Ge6 Ru7 Sc4 [Im-3m, No. 229] | DFT-r2SCAN | position of the reflectivity dip 430 nm | reflectance R(λ_dip) 49 %
MgSc3Hf2N6 [C2/m] | DFT-r2SCAN | position of the reflectivity dip 720 nm | reflectance R(λ_dip) 3 %